According to DFT (PBEsol), random substitution of aluminum by germanium in cubic AlRu (space group Pm-3m) (Al-site fraction 50%, overall site fraction 25.0/100) has a mass density of 9.42 g/cm^3 and a volume change relative to the perfect crystal with the same number of lattice sites (uncertainty at least 0.5 percentage points) of 0.8 %.
According to DFT (PBEsol), random substitution of iridium by chlorine in cubic Ir (space group Fm-3m) (defect-to-lattice-site ratio 2.9:100) has a mass density of 22.0 g/cm^3 and a volume change relative to the perfect crystal with the same number of lattice sites (uncertainty at least 0.5 percentage points) of 0.6 %.
According to DFT (PBEsol), random substitution of aluminum by phosphorus in cubic ScAl3 (space group Pm-3m) (Al-site fraction 8%, overall site fraction 5.8/100) has a mass density of 3.14 g/cm^3 and a volume change relative to the perfect crystal with the same number of lattice sites (uncertainty at least 0.5 percentage points) of -1.2 %.